Calculated properties

Experimentally, unstrained TeO2 (paratellurite, P41212) has a static permittivity of 23.44 (single crystal, 300 K). GGA-PBEsol predicts that α-tellurium dioxide in P4₁2₁2 (biaxially strained by -3% in the (110) plane) has a static dielectric constant ε_0 of 30.6.